protonolysis reaction HfCl3F(g) + HF(g) → HfCl2F2(g) + HCl(g); PW6B95-D3(BJ)//ωB97X-D3(BJ) (remark: the same calculation in ωB97M-V missed its lab check on activation energies); enthalpy barrier at 298 K with respect to the free reactants on the singlet potential energy surface -3.3 kJ/mol
(111) surface of CaF2, reaction Ca(C2H5)* + F* + C2H6(g) → Ca(C2H5)2* + HF(g) at a top Ca atom (originally bonded to 7 F), 1.52 nm² slab cell; HSE06-D3(BJ)//r2SCAN+rVV10 (remark: not checked against measurements); reaction energy of the ligand's uptake 3.19 eV
electron-impact ion-pair formation from gas-phase BCl2(NC4H8) giving BCl(NC4H8)⁺ and Cl⁻, ligand: pyrrolidino; PBE0-D3(BJ)//ωB97X-D3(BJ) (remark: not checked against measurements); thermodynamic threshold energy at 0 K 7.89 eV
N(CH3)2 transfer from adsorbed Hf(N(CH3)2)3 to the Hf/N-terminated HfN(100) surface to leave adsorbed Hf(N(CH3)2)2; r2SCAN+rVV10//rev-vdW-DF2 (remark: the same calculation in rev-vdW-DF2 missed its lab check); barrier height from the adsorbed reactant to the transition state 1.09 eV
amorphous oxide of Ga and Zn in the atomic ratio 1:1, O atom (bonded to 2 Ga and 1 Zn; 3.68 Å from the defect) at interstitial H (charge -1; as a hydroxyl; nearest metals Zn at 2.3 Å, Zn at 2.4 Å, Ga at 2.6 Å, Zn at 2.9 Å and Ga at 2.9 Å); DFT-r2SCAN (remark: not checked against measurements; a learned potential made the glass; metals trap two of the electrons; includes a lasting rearrangement of the glass; without the cell's charged background, about 0.2 eV higher per unit of positive charge; with the core hole its sign may differ); ΔEB(O 1s, initial state) with respect to the pristine-film O average -0.18 eV; defect-induced initial-state shift in the O 1s binding energy of the same atom -0.30 eV
Ga7AlAs8 (F-43m), Sb_Al center, atomically ordered alloy, each species in equilibrium with its pure elemental phase; rev-vdW-DF2 with HSE06 band edges (remark: not checked against measurements); ΔHf (EF = E_VBM + Eg/2) 2.72 eV; lowest-formation-energy charge state at midgap 1 e
alpha-Al2O3 (R-3c), N on O's site next to Zr on Al's site, charge +1, spin 1/2, about C1 symmetry, nucleus: O with 4 Al at 1.87 to 2.00 Å, 2.73 Å from the atom with the most spin; r2SCAN on HSE06 geometries (remark: in a test radical the isotropic part was over 25% off the all-electron value); isotropic ¹⁷O HFCC -5.22 MHz; uniaxial hyperfine constant b of the oxygen-17 nucleus (A∥ = a + 2b) -3.97 MHz
Sc-terminated ScSi(010) with one Sc atom in the surface plane replaced by Ga, axes labelled so that c < a < b; BEEF-vdW on rescaled rev-vdW-DF2 geometries (remark: the same calculation in rev-vdW-DF2 missed its lab check on pure metals; run without spin, though it may be magnetic; reference state: run without spin, though it may be magnetic); segregation energy relative to the equivalent site 4.8 Å below the surface (negative if this site is favored) -1.06 eV